Simulation summary

Calculations on the reaction in water of the HF2⁻ anion with the silicon nitride model compound Si(NH2)2F-NHSiH3 to break the Si–N bond (with 6 extra explicit water molecules and 1 M etchant, via an associative route) with ωB97M-V/SMD//B3LYP-D4 (remark: this method missed its lab check) yield an electronic energy of the third intermediate relative to the separated reactants (adduct) of -130.7 kJ/mol, an electronic energy of the fourth transition state relative to the separated reactants (2 H transfers) of -80.1 kJ/mol, an electronic energy of the fourth intermediate relative to the separated reactants (adduct) of -102.4 kJ/mol and an electronic energy of the fifth transition state relative to the separated reactants (Si-N breaks) of -78.1 kJ/mol.